| Formula | Symmetry | System | Functional | Depth of the Li K edge's first peak under the conduction band by the Bethe-Salpeter equation [eV] | Linear dichroism of the Li K edge [Mb] |
|---|---|---|---|---|---|
| ordered Rb0.75Li0.25Cl | R-3c, #167 | element: Li | BSE on r²SCAN | 2.7 | 21.60 |